Computed values

According to TASK, O vacancy with added N near the amorphous HfO₂/amorphous SiO₂ interface (at a depth of 2.0 Å in amorphous HfO₂ from interface 1) (remark: one site in one model; the passivant doesn't stay bonded at the defect; a nearby site is lower; a lower state of another sort isn't counted; includes a wider rearrangement of the stack; the same calculation in HSE06 missed its lab check) has a +4/+3 CTL referenced to the VBM of amorphous HfO₂ of 1.01 eV.